Simulation summary

- sapphire (Al<sub>2</sub>O<sub>3</sub>), based on the r2SCAN crystal structure: DFT-HSE06 calculated band-gap energy 8.09 eV [experimental value: band gap = 8.7 eV (hR10, ceramic, >99% purity)]
- rock-salt LiBr: DFT-HSE06 calculated band-gap energy 6.20 eV [experimental value: band gap = 7.6 eV (rock salt, mostly low-temperature values)]